First-principles data

- reaction Rh(cod)(Cp)* + O* → Rh(Cp)* + cyclo[CH(O)CH2CH2CHCHCH2CH2CH]* on Rh(111), cod: 1,5-cyclooctadiene: rev-vdW-DF2 (remark: this method puts whole depositions too far uphill) reaction energy (each species adsorbed separately) -0.60 eV
- α-Al2O3 [R-3c], Rh on Al's site, neutral: GGA-PBEsol on-site force constant of Rh (softest direction) 39.3 eV/Å², on-site force constant of Rh (intermediate direction) 41.8 eV/Å², on-site force constant of Rh (stiffest direction) 41.8 eV/Å²
- cubic Y2O3 [Ia-3], Zr on Y's site, charge +1, on the Y site with 6 O at 2.25 to 2.33 Å, atom: O with 1 Zr at 2.11 Å and 3 Y at 2.32 to 2.39 Å, 2.1 Å from the defect: PBEsol ΔSCF on r2SCAN geometries (remark: such values missed their lab check) core-level O 1s binding-energy shift (relative to the perfect crystal) 0.57 eV
- amorphous In-Ga oxide (In:Ga = 1:5), H atom (neighbours Ga at 2.07 Å (which has 5 O), Ga at 2.07 Å (4 O); nearest O at 2.23 and 2.26 Å) with the most spin in its sphere at interstitial H (charge 0; as H on metal; nearest metals Ga at 2.1 Å, Ga at 2.1 Å, Ga at 2.6 Å, Ga at 3.0 Å and Ga at 3.1 Å): LAK on r2SCAN geometries (remark: a learned potential made the glass; this form is never the stable one in HSE06) isotropic ¹H hyperfine coupling 1202 MHz, principal ¹H hyperfine value (smallest in size) 1196 MHz, principal ¹H hyperfine value (middle in size) 1204 MHz, principal ¹H hyperfine value (largest in size) 1207 MHz
- CH₂N* on Si-terminated PtSi(011) (setting with b < a < c): rev-vdW-DF2 net Bader charge on the adsorbate -0.73 e, work function change on adsorption (one adsorbate per 1.58 nm²) -0.20 eV, highest harmonic wavenumber of the adsorbate 2976 cm-1
- electron-attachment-induced cleavage of vapor-phase MoH₃ into neutral MoH₂ and the atomic hydrogen anion: ωB97M-V//ωB97X-D3(BJ) (remark: not checked against measurements) thermochemical threshold energy at 0 K 1.69 eV
- c-Si, substitutional Zn atom adjacent to a substitutional Zn atom, charge -1, spin 1/2, about C2h symmetry, nucleus: Zn with 3 Si at 2.33 to 2.38 Å and 1 Zn at 2.87 Å, part of the defect, 2.38 Å from the atom with the most spin, mean of 2 alike: HSE (remark: probably depends on the cell's size) quadrupole coupling eQVzz/h of ⁶⁷Zn 59.6 MHz, field-gradient asymmetry η 0.41, net spin on the atom (in its Voronoi cell) 0.058 electrons, net s spin on the atom (in its PAW sphere) -0.002 electrons, net p spin on the atom (in its PAW sphere) 0.033 electrons, net d spin on the atom (in its PAW sphere) 0.006 electrons
- gas-phase dissociative electron attachment e⁻ + GaMe2(Me-amd) → GaMe2⁻ + Me-amd, Me-amd: N,N'-dimethylacetamidinato: PBE0-D3(BJ)//ωB97X-D3(BJ) (remark: not checked against measurements) thermochemical threshold energy at 0 K 3.15 eV
- CH₂CCHCH(a) → CH₂CCHC(a) + H(a) on the Ir(111) facet: optB88-vdW//rev-vdW-DF2 (remark: the same calculation in rev-vdW-DF2 missed its lab check) activation barrier from the adsorbed reactant 0.56 eV
- the gas-phase ion-pair formation e⁻ + Br2 → Br⁺ + Br⁻ + e⁻, parent molecule: bromine: PBE0-D3(BJ)//ωB97X-D3(BJ) (remark: not checked against measurements) thermochemical threshold energy at 0 K 10.46 eV
- F_O in W(001)/o-Hf₀.₅Zr₀.₅O₂/W(001), interface #1, 2.1 Å from the electrode's outermost atomic layer, first shell of 2 Hf and 1 W, 7.5×10¹³/cm²: LAK (remark: one site in one model; not checked against measurements) formation energy at the electrode's Fermi level (against F2 molecules and O2 molecules) 0.46 eV
- α-cristobalite SiO2(101) with 4.9 single silanols per nm², MoO2Cl2 adsorbed on a full inhibitor layer of (dimethylamino)trimethylsilane (bound by SiMe3(NMe2) + H* → SiC3H9* + C2H7N; 2.5 per nm²), 1.63 nm² cell, gas at 10 Pa: transition-state theory on HSE06-D3(BJ)//r2SCAN+rVV10 (remark: not checked against measurements; with estimated vibrations) log10 of the equilibrium fractional coverage by the intact molecule, ignoring reactions (400 °C) -9.3
- reaction Al(C2H5)3* → Al(C2H5)2* + C2H5* on Al/Ni-terminated NiAl(110) precovered with 4.3 CO per nm², cell cross-section 0.94 nm^2: optB88-vdW//rev-vdW-DF2 (remark: the same calculation in rev-vdW-DF2 missed its lab check on clean surfaces' barriers; it may split as it lands) activation barrier from the adsorbed reactant 0.15 eV
- a shorted capacitor of wurtzite Al0.67Sc0.33N (0001) between Al(111) electrodes, 8 cation planes thick, ordered alloy with zigzag chains of the rarer cation, fcc Al strained to fit the film, abrupt single-domain model, with 1/3 N added for each outermost cation at its top interface, polarized toward the top interface: LDA on r2SCAN+rVV10 geometries (remark: the same calculation in HSE06 missed its lab check; an electrode reconstructed) electron barrier (interface that the polarization points away from) 0.59 eV, electron barrier (interface that the polarization points toward) 0.57 eV, hole barrier (interface that the polarization points away from) 2.18 eV, hole barrier (interface that the polarization points toward) 2.20 eV
- InGaZnO₄ (amorphous, low density, 5.53 g/cm³), O atom (neighbours Ga at 1.84 Å (which has 3 O), Zn at 1.94 Å (4 O), Zn at 1.95 Å (4 O), Zn at 2.36 Å (5 O); 3.33 Å from the defect) at an O vacancy (charge 0; the missing O was bonded to 2 Ga and 3 Zn; nearest metals Zn at 1.7 Å, Ga at 1.7 Å, Ga at 2.3 Å, Zn at 2.4 Å and Zn at 2.5 Å): LAK ΔSCF on r2SCAN geometries (remark: not checked against measurements; a learned potential made the glass) core-level O 1s binding-energy shift (relative to its element's mean in the defect-free film) -0.51 eV
- CH₃CH₂CH₃ on the Ni/Si-terminated NiSi(010) surface (b < a < c setting): rev-vdW-DF2 zero-point energy change on adsorption 0 eV, net Bader charge on the adsorbate -0.03 e, work function change on adsorption (one adsorbate per 1.16 nm²) -0.21 eV, highest harmonic wavenumber of the adsorbate 2996 cm-1
- N3≡Ga• dangling bond near the SiO₂/GaN polar-face interfaces, 0.7 Å into the GaN from interface 1, the Ga face, (0001), of GaN against SiO2, total charge 0, reaction: among the atoms of Ga• + HF, a step that breaks N-Ga, Ga-F and O-H and forms Ga-H, Ga-F and Ga-O: RPBE (remark: one path at one site in one model; a more direct path may be much lower; more than one step, with one saddle converged; not checked against measurements) forward barrier 1.94 eV, reverse barrier 0.52 eV
- aqueous cleavage of the Si-N bond of SiCl(OH)2-NHSiH3 (a cluster model of nitride with leftover Cl) by water (helped by H3PO4), plus 3 explicit H2O, etchant conc. 1 M, proceeding associatively: PBE0-D3(BJ)/SMD//B3LYP-D4 (remark: this method missed its lab check; ωB97M-V's Si-N barriers are far below those from measured etch rates) Gibbs energy barrier at 25 °C (largest rise from the reactants or any minimum reached first) 45.0 kJ/mol, log10 of the Eyring rate per bond in s⁻¹ (25 °C, 1 mol/L of etchant) 4.9
- D022 VNi₃: RPBE (remark: not checked against measurements) ballistic conductance per area (across the (001) plane) 0.612 ×10¹⁵ S/m², ballistic conductance per area (across the (100) plane) 0.588 ×10¹⁵ S/m², ballistic conductance per area (across the (110) plane) 0.626 ×10¹⁵ S/m², ballistic conductance per area (across the (101) plane) 0.589 ×10¹⁵ S/m², ballistic conductance per area (across the (111) plane) 0.625 ×10¹⁵ S/m², ballistic conductance per area (mean over all planes) 0.612 ×10¹⁵ S/m²
- interstitial H near the interface of nitrided SiO2 on the polar faces of 4H-SiC, 1.0 Å into the amorphous SiO2 from interface 2, the C face, (000-1), of 4H-SiC against nitrided SiO2, bonded to 1 O at charge +1, bonded to 1 O at charge -1: HSE (remark: one site in one model; the H stays a proton, with its electrons on the stack's own atoms; this method missed its lab check) transition level above valence band of 4H-SiC (+1/0) 0.72 eV, transition level below conduction band of 4H-SiC (+1/0) 2.42 eV, transition level above valence band of amorphous SiO2 (+1/0) 3.00 eV, transition level below conduction band of amorphous SiO2 (+1/0) 4.48 eV, transition level above valence band of 4H-SiC (0/-1) 1.39 eV, transition level below conduction band of 4H-SiC (0/-1) 1.74 eV
- N₂H₄* → 2 NH₂* on Cp-precovered Ru(0001) (1.9 Cp/nm²), cell cross-section 1.59 nm^2: r2SCAN+rVV10//rev-vdW-DF2 (remark: not checked against measurements) reaction energy (each species adsorbed separately) -2.01 eV
- La3Pd4 [R-3], r2SCAN structure: HSE product ρλ of resistivity and mean free path (constant mean free path, along a) 33.8 ×10⁻¹⁶ Ω m², product ρλ of resistivity and mean free path (constant mean free path, along c) 17.4 ×10⁻¹⁶ Ω m², product ρλ of resistivity and mean free path (constant mean free path, from the conductivity's mean over directions) 25.7 ×10⁻¹⁶ Ω m²
- gas-phase dissociative ionization e⁻ + ZnMeI → ZnI + CH3⁺ + 2 e⁻: B2GP-PLYP-D3(BJ)//ωB97X-D3(BJ) (remark: not checked against measurements) thermochemical threshold energy at 0 K 12.75 eV
- Al(C2H5)F adsorbed on Al/Rh-terminated RhAl(110): RPBE//rev-vdW-DF2 (remark: the same calculation in rev-vdW-DF2 missed its lab check) formation energy (against Al(s), CH4(g), HF(g) and H2(g)) -0.88 eV